Simulation summary

Compound & System & Theory & Remark & Average bond distance ⟨r⟩ to the surrounding host atoms for B in the second atomic plane [angstrom] & Average B bond length to host neighbours, layer 4 (between dimer rows) [angstrom] & Mean boron–host bond length in the fourth atomic layer under a dimer row [angstrom] & Average B–host bond length for B in the sixth atomic layer [angstrom] & Mean length of the B atom's bonds to the host (in the eighth atomic layer) [Å] \\
\hline
H/3C-SiC(001)-2×1 & neutral B atom on C's site, 1.52 nm² simulation cell & r2SCAN+rVV10 & a carrier lies partly on the slab's underside & 1.98 & 1.96 & 1.92 & 1.94 & 1.93 \\